Calculated properties

LaPrAl2O6 in I-42m, plane: (0 0 1), along: 4 1 0 | r²SCAN | theoretical shear strength: 27.3 GPa | shear strain corresponding to the ideal shear strength: 20 %